DFT results

With HSE06-D3(BJ)//r2SCAN+rVV10 with a ωB97M-V cluster correction, we obtain for the reaction O-Si(OEt)3* + H → O-Si(OEt)2(OCHMe)* + H2 (hydrogen abstraction by a radical; following O-H* + Si(OEt)4 → O-Si(OEt)3* + EtOH; the grafted Si is bonded to one O of the surface) on (101)-oriented alpha-cristobalite SiO₂ with a silanol number of 4.9 OH/nm2 (all single silanols) (1.63 nm² cell) (remark: not checked against measurements) a forward barrier from the adsorbed state of 0.28 eV, an energy of the transition state with respect to the infinitely separated reactants of 0.37 eV, a reverse barrier height measured from the adsorbed product state of 0.61 eV and an overall barrier height including desorption, max(E_j − E_i) over all states i and later states j of 0.37 eV. Calculations on the reaction CH3C(C)CO* → CH3CC* + CO* on Ru(0001) with optB88-vdW//rev-vdW-DF2 (remark: the same calculation in rev-vdW-DF2 missed its lab check) yield a barrier height from the adsorbed reactant to the transition state of 0.82 eV. Calculations on an O atom (bonded to 1 In and 2 Ga; to 1 In, 2 Ga and 1 Zn without the defect; 2.85 Å from the defect) at interstitial H (charge -1; as a hydroxyl; nearest metals Ga at 2.4 Å, Zn at 2.5 Å, Ga at 2.7 Å, In at 2.9 Å and Zn at 3.0 Å) in amorphous InGaZnO4 of low density (5.53 g/cm³) with r²SCAN (remark: such values missed their lab check; a learned potential made the glass; metals trap two of the electrons, and in HSE06 such forms are almost never as stable as charge +1; includes a lasting rearrangement of the glass; the sign means little, as η is near 1) yield a ¹⁷O quadrupolar coupling constant C_Q of 4.42 MHz and a quadrupolar asymmetry parameter η_Q of 0.92. Calculations on (cyclopentadienyl)tris(dimethylamido)hafnium adsorbed on bare molybdenum(110) (1.12 nm² cell) with r2SCAN+rVV10 yield a non-dissociative adsorption energy (negative if bound) of -3.32 eV. Calculations on a freestanding (110)-oriented HfO₂ thin film 8 cation layers thick, cut from the ferroelectric orthorhombic Pca2_1 phase (polar axis c, in-plane lattice relaxed, with areas as cut, bare) with HSE06 on r2SCAN+rVV10 geometries (remark: not checked against measurements) yield an E_surf (mean of both faces) of 1.6 J m⁻², an E − E(bulk monoclinic P21/c) of 540.2 meV per cation, an energy of the parent bulk crystal relative to the bulk monoclinic (P21/c) phase of 72.4 meV per cation and a magnitude of the vacuum potential step across the slab of 0.00 eV. Calculations on a single Ru adatom on W(110) with Mn in a quarter of its top layer with transition-state theory on RPBE with PBEsol's prefactor (remark: not checked against measurements; the added element's arrangement is assumed) yield a jump rate per path along the easiest diffusion direction at 25 °C of 0.021 s⁻¹, a jump rate per path along the easiest diffusion direction at 100 °C of 13 s⁻¹, a jump rate per path along the easiest diffusion direction at 250 °C of 20000 s⁻¹ and a jump rate per path along the easiest diffusion direction at 400 °C of 1.1e+06 s⁻¹. Calculations on P_{N} in β-trisilicon tetranitride (charge -1, spin 1/2, on the N site with 3 Si at a mean 1.74 Å, about C1 symmetry, nucleus: Si with 4 N at 1.70 to 1.74 Å, 3.19 Å from the atom with the most spin) with HSE06 (remark: this charge is never the stable one) yield a Voronoi atomic spin population ρ of 0.034 electrons, a net s-electron spin within the atom's projector augmented-wave sphere of 0.013 electrons, a PAW-sphere p spin population of the atom of 0.019 electrons and an integrated d spin density inside the atomic PAW sphere of 0.002 electrons. With DD-PBE0, we obtain for N on O's site in amorphous In-Ga-Zn oxide (In:Ga:Zn = 2:1:2) (remark: a learned potential made the glass; not checked against measurements, and a related check on crystals missed) a σ[ε(+1/-1)], site-to-site of 0.26 eV and a standard deviation of ε(+1/-1) − E_VBM across sites of 0.28 eV. Calculations on the first-formed intermediate of the aqueous etch step in which H2O, with the help of H₃PO₄, breaks the Si-N bond of SiF₃-NHSiH₃ (a cluster representing silicon nitride) (3 further explicit waters, etchant at 1 mol/L, associative path; at this point: adduct) with B3LYP-D4/C-PCM yield a Si–N distance to the leaving group of 1.728 Å, a new-bond length d(Si–O) of 1.701 Å and a new bond–leaving group bond angle of 120 deg. Calculations on the Coᵢ–Al_{Si} complex in elemental silicon (charge 0, spin 1, about C3v symmetry, nucleus: Si with 4 Si at 2.34 to 2.39 Å and 1 Co at 2.47 Å, 2.47 Å from the atom with the most spin, mean of 3 alike) with r2SCAN on HSE06 geometries yield a Voronoi atomic spin population ρ of 0.026 electrons. With r2SCAN+rVV10, we obtain for a single Cu self-adatom on Cu(111) under 1.5% biaxial compression a d_min(adatom–Cu) at the saddle point of the lowest-energy hopping path of 2.29 Å, an adatom z coordinate at the saddle point of the easiest hop, with the clean surface's topmost atom at z = 0 of 1.82 Å, a Bader charge at the saddle point of the lowest-barrier hop of 0.06 e and an abs(m_s) of the adatom from Hirshfeld partitioning, saddle point of the lowest-barrier hop of 0.00 Bohr magnetons. With scalar-relativistic Hartree-Fock, we obtain for a free pair of neutral carbon and cadmium atoms (lowest electronic state found, relative to the separate atoms) (remark: not checked against measurements) a pair potential V(r) at r = 1 Å of 47.33 eV, a pair potential V(r) at r = 1.1 Å of 31.36 eV, a pair potential V(r) at r = 1.2 Å of 21.08 eV, a pair potential V(r) at r = 1.3 Å of 14.21 eV, a pair potential V(r) at r = 1.4 Å of 9.362 eV and a pair potential V(r) at r = 1.5 Å of 5.892 eV. Calculations on an isolated pair of neutral B and Ag atoms (lowest electronic state found, spin-unrestricted) with scalar-relativistic r2SCAN yield a net number of unpaired electrons at 1.5 Å of 0.00, a net number of unpaired electrons at 1.6 Å of 0.00 and a net number of unpaired electrons at 1.8 Å of 0.00. With r²SCAN, we obtain for cubic cadmium(II) telluride (space group F-43m, no. 216) (in shear on (111) along [1-10], other stresses relaxed) a shear stress (true) at 40.2% applied shear strain of 2.16 GPa and a shear stress (true) at 42% applied shear strain of 2.09 GPa. Calculations on Ta_{B} in cubic boron nitride (space group F-43m, no. 216) (charge +2, no free-carrier scattering, 1e20 defects/cm³) with PBEsol (partly with r2SCAN force constants) + T-matrix and Boltzmann transport (remark: the same calculation in r2SCAN missed its lab check on dopants that give free carriers; from a small supercell, whose images affect the defect strongly) yield a lattice thermal conductivity κ_L at 300 K in the mass-only approximation for defect scattering of 324 W m⁻¹ K⁻¹. Calculations on a Si atom (bonded to 2 O at 1.65 Å, 1 Si at 2.30 Å and 1 Ge at 2.39 Å; 0.6 Å into the amorphous SiO2 from the interface) in a stack of SiO₂/Si₀.₅Ge₀.₅(001) strained to Si with HSE06 ΔSCF (remark: atoms' shifts narrowly missed their lab check; one small model of the interface; the alloy is an ordered stand-in; the frozen core made Si's shifts 12% too large in test molecules; includes this model's interface dipole) yield a Si 2p BE shift (reference: mean peak position inside the Si₀.₅Ge₀.₅) of 1.78 eV. With ωB97M-V/SMD//B3LYP-D4 with no outer waters, we obtain for the aqueous half-reaction [MoOF3(H2O)2] + H⁺ + e⁻ ⇌ [MoF3(OH)(H2O)2] (remark: this method missed its lab check; the method's mean absolute error on like measurements is 0.49 V) a standard electrode potential vs SHE of -0.16 V. Calculations on Ti(CH3CH(CH3)OH)(CH3CH(CH3)O)2(NH) adsorbed on N/Ti-terminated TiN(100) with RPBE//rev-vdW-DF2 (remark: the same calculation in rev-vdW-DF2 missed its lab check) yield an E_form (ref. Ti(s), CH₄(g), H₂O(g), NH₃(g), H₂(g)) of 5.32 eV. With optB88-vdW//rev-vdW-DF2, we obtain for the reaction SiHCl3* → SiCl3* + H* on Si-terminated C54-TiSi2(111) precovered with 8.8 Si per nm² (1.36 nm² cell) (remark: the same calculation in rev-vdW-DF2 missed its lab check on clean surfaces' barriers) a barrier height from the adsorbed reactant to the transition state of 0.96 eV, a reverse barrier referenced to the products adsorbed separately of 1.50 eV and a transition-state energy relative to the gas-phase reactant of 0.48 eV. With rev-vdW-DF2, we obtain for the reaction cyclo[CH(SiCl2)CHCHCHCH]* → cyclo[CH(SiCl)CHCHCHCH]* + Cl* on Si-terminated MnP-type RhSi(011) (axes b < a < c) a length of the breaking Cl-Si bond in the transition state of 2.98 Å, a transition-state imaginary-mode wavenumber with immobile slab atoms, sign dropped of 42 cm⁻¹, a net adsorbate charge at the transition state from Bader analysis of -1.33 e and a ZPE correction to the forward barrier of -0.03 eV. With B2GP-PLYP-D3(BJ)//ωB97X-D3(BJ), we obtain for gaseous MoMe3⁻ (quintet, anion of: trimethylmolybdenum) (remark: the triplet is spin-contaminated, so the true gap may differ much; a ground state's spin is unsure) a triplet–quintet electronic energy gap, E(triplet) − E(quintet) of 0.13 eV. Calculations on an isolated pair of neutral Rh and Re atoms (lowest electronic state found, spin-unrestricted) with scalar-relativistic r2SCAN yield a total spin squared ⟨S²⟩ at an interatomic distance of 0.9 Å of 6.18, a total spin squared ⟨S²⟩ at an interatomic distance of 1 Å of 6.16, a total spin squared ⟨S²⟩ at an interatomic distance of 1.1 Å of 6.01, a total spin squared ⟨S²⟩ at an interatomic distance of 1.2 Å of 2.01, a total spin squared ⟨S²⟩ at an interatomic distance of 1.3 Å of 2.01 and a total spin squared ⟨S²⟩ at an interatomic distance of 1.4 Å of 2.01. With r2SCAN+rVV10, we obtain for a freestanding rutile-type TiO₂ (P42/mnm) nanosheet with (101) faces and a thickness of 2 cation layers (bare) (remark: not checked against measurements) a layer-resolved ECoN averaged over both slab faces, cation layer 1 from the surface of 4.2. With ωB97X-D3(BJ), we obtain for gaseous AlH(OH)⁻ (singlet, anion of: hydrido(hydroxo)aluminium) a center–ligand internuclear distance R(Al–H) of 1.737 Å, a R_Al–O of 1.797 Å and a θ(H–Al–O) of 96 deg. Calculations on IrH(CO)3 adsorbed on Al/Ir-terminated IrAl(110) with r2SCAN+rVV10//rev-vdW-DF2 (remark: the same calculation in rev-vdW-DF2 missed its lab check; some starts fell apart, so it may be short-lived) yield a formation energy referenced to solid Ir and gas-phase CH₄, H₂O and H₂ of 4.17 eV. With r2SCAN+rVV10//rev-vdW-DF2, we obtain for Ni(PF3)4 adsorbed on Ni/Si-terminated NiSi(111) (remark: the same calculation in rev-vdW-DF2 missed its lab check) an adsorption energy, with more negative values meaning stronger binding of -0.63 eV and a formation energy referenced to solid Ni and gas-phase HF, PH₃ and H₂ of -8.86 eV. With DD-r2SCAN, we obtain for Irᵢ in corundum (aluminum(III) oxide) (net spin 1 μB at charge +2 and 0 μB at charge +1) (remark: such values missed their lab check) an E_em for electron capture at q = +2 (vertical, if radiative) of 2.37 eV, an E_opt (vertical), electron photoionization to the conduction band from charge +1 of 6.46 eV, a vertical emission energy for recombination of a valence band hole with the defect in charge state +1 of 3.69 eV and an optical ionization energy (vertical) for hole detrapping from charge +2 of 7.77 eV. With harmonic transition-state theory on optB88-vdW//rev-vdW-DF2, we obtain for the reaction acac* → CH₃C(O)CHC(CH₂)O* + H* on Al/Sc-terminated Al₃Sc(111) (acac: acetylacetonate) (remark: the same calculation in rev-vdW-DF2 missed its lab check on barriers) a lg(k_fwd/s⁻¹) at 200 °C of 5.5, a lg(k_fwd/s⁻¹) at 300 °C of 6.7, a lg(k_fwd/s⁻¹) at 400 °C of 7.5 and a log10 of the reverse rate constant in s⁻¹ at 300 °C, per site at unit coverages of 5.0. Calculations on gaseous Ru(PF3)4 (name: tetrakis(trifluorophosphine)ruthenium) with ωB97M-V//ωB97X-D3(BJ) yield a Ru 4d weight in the hole orbital created by vertical ionization of 58 %, a P 3p weight in the hole orbital created by vertical ionization of 19 %, a P 3s weight in the hole orbital created by vertical ionization of 9 %, a F 2p weight in the hole orbital created by vertical ionization of 8 %, a proportion of the orbital losing an electron on vertical ionization that is not described by the free atoms' occupied shells of 5 % and an RMS radius of the orbital vacated by vertical ionization of 1.7 Å. With DD-PBE0, we obtain for interstitial O₂ in an amorphous In–Ga–Zn oxide with atomic ratio In:Ga:Zn = 1:2:1 (at a site beside a void where it rests at charge 0 as a triplet O2 molecule, with O bonded to no metal, and O bonded to no metal) (remark: a learned potential made the glass; not checked against measurements, and a related check on crystals missed; one site in one model) an effective electron–electron correlation energy U of 0.31 eV. With ωB97M-V//PBE0-D3(BJ), we obtain for gaseous NiCl2(PH3) (remark: a ground state's spin is unsure) a spin multiplicity of the lowest-energy spin state of 3. Calculations on Be_Au at the unstable stacking fault along the 1/6[11-2] slip path on (111) in cubic gold (space group Fm-3m, no. 225) with RPBE on r2SCAN geometries (remark: not checked against measurements; a lower structure may be missing) yield an E_seg at the site nearest the fault plane, negative for binding of -0.049 eV.